Crystal	Space group	Case	Functional	Remark	Theoretical energy gap [eV]	measured
lutetium titanium niobium oxide LuTiNbO6	Imm2	-	HSE06	-	2.87	-
holmium tungsten oxide Ho6WO12	R-3	-	r2SCAN	4f levels left out	3.38	-
Sc4Zr4Pt7Cu intermetallic	Cmmm	without spin polarization	r2SCAN	-	0.00	-
CsRbF2	Fm-3m	-	r2SCAN	-	7.19	-
Si(CN2)2	Pn-3m	-	HSE06	-	5.56	-
Na3PO4	P-43n	without spin polarization	r2SCAN	-	4.60	-
inverse spinel Mg2TiO4	Imma	-	DD-r²SCANH	-	5.50	-
CsPbClF2	P3m1	-	PBEsol	-	4.22	-
KLi2In2As3	P-4m2	-	HSE06	-	0.91	-
lithium gold aluminum telluride LiAuAl2Te4	I-4	-	DD-r²SCANH with spin-orbit coupling	-	2.21	-
potassium magnesium antimonide KMgSb	P4/nmm	-	r2SCAN	-	1.74	-
Hf2Zr3Si3B	P6_3/mcm	-	r2SCAN	-	0.00	-
platinum germanide PtGe2	Pnnm	-	r2SCAN	-	0.00	band gap 0 eV (metallic, no gap)
RbOCN	Pnma	-	r2SCAN	-	4.78	-
silver tin fluoride AgSnF7	Cm	-	HSE06	-	2.18	-
NaHSe	P6_3mc	-	HSE06	-	3.49	-
LiIBr2	P4_2/m	-	HSE06	-	2.57	-
sodium lead telluride Na2Pb2Te3	R-3m	-	r2SCAN	-	1.50	-
ZnMoO4·H2O	P-1	-	QSGW	-	7.37	-
CdCN2	R3m	-	DD-RSH-CAM with spin-orbit coupling	-	4.28	-
orthorhombic NaClO4	-	-	r2SCAN	-	6.63	-
Lu(SeO3)F	P21/c	-	HSE06	-	5.84	-
lithium strontium bismuth telluride LiSrBiTe	I4/mmm	-	PBE	-	0.00	-
cesium rubidium gold chloride Cs4RbAu2Cl3	P4/mmm	-	HSE06	-	1.65	-
potassium palladium telluride KPd2Te3	R-3m	-	HSE06	-	0.42	-
titanium cobalt hydride TiCoH3	Cmcm	-	r2SCAN	-	0.00	-
Ca2AsBr	R-3m	-	HSE06+D3	-	2.03	-
Pb3InPSe3	R3m	-	HSE06	-	0.84	-
ZnPtUO6	P312	-	HSE06	-	2.74	-
cesium mercury chloride CsHgCl3	I4/mcm	-	r²SCAN+rVV10	-	0.82	-
rubidium strontium tantalum oxide Rb2SrTa2O7	I4/mmm	-	HSE06	-	3.61	-
Th3SiN	Cmcm	-	r2SCAN	-	0.00	-